When layered hexagonal phase of GaN containing zinc at 8.33% and silicon at 8.33% of the cation sites, constrained to stay flat (epitaxially strained to the (0001) plane of the wurtzite phase at +2% biaxial strain, single Ga40Zn4Si4N48 SQS) is calculated with DFT (r2SCAN) (remark: not checked against measurements), the energy relative to the wurtzite film is 461.2 meV per formula unit.

When layered hexagonal phase of AlN containing zinc at 16.7% and silicon at 16.7% of the cation sites, constrained to stay flat (epitaxially strained to the (0001) plane of the wurtzite phase at 0% biaxial strain, single Al32Zn8Si8N48 SQS) is calculated with DFT (r2SCAN) (remark: not checked against measurements), the energy relative to the wurtzite film is 511.1 meV per formula unit.

When Al0.67Sc0.33N, layered hexagonal, buckling suppressed by constraint, Y dopant on 16.7% of cation sites (epitaxially strained to the (0001) plane of the wurtzite phase at +3% biaxial strain, single Al24Sc16Y8N48 SQS) is calculated with DFT (r2SCAN) (remark: not checked against measurements), the energy relative to the wurtzite film is 75.6 meV per formula unit.

When layered hexagonal (held flat) AlN with Mg on 16.7% of the cation sites and Ti on 16.7% of the cation sites (clamped to the wurtzite phase's (0001) plane at -3% biaxial strain, one quasi-random Al32Mg8Ti8N48 cell) is calculated with DFT (LDA) (remark: not checked against measurements), the energy relative to the wurtzite film is 464.9 meV per formula unit.

We ran HSE06 on r2SCAN+rVV10 geometries on layered hexagonal (held flat) AlN with Hf on 6.25% of the cation sites and compensating vacancies on 2.08% of the cation sites (clamped to the wurtzite phase's (0001) plane at -3% biaxial strain, one quasi-random Al44Hf3N48 cell) (remark: not checked against measurements) and found that its energy relative to the wurtzite film is 575.2 meV per formula unit.

We ran r2SCAN+rVV10 on layered hexagonal phase of AlN containing calcium at 16.7% and titanium at 16.7% of the cation sites, constrained to stay flat (epitaxially strained to the (0001) plane of the wurtzite phase at 0% biaxial strain, single Al32Ca8Ti8N48 SQS) (remark: not checked against measurements) and found that its energy relative to the wurtzite film is 334.4 meV per formula unit.

We ran DFT (LDA) on layered hexagonal (held flat) AlN with Zr on 6.25% of the cation sites and compensating vacancies on 2.08% of the cation sites (clamped to the wurtzite phase's (0001) plane at -2% biaxial strain, one quasi-random Al44Zr3N48 cell) (remark: not checked against measurements) and found that its energy relative to the wurtzite film is 442.4 meV per formula unit.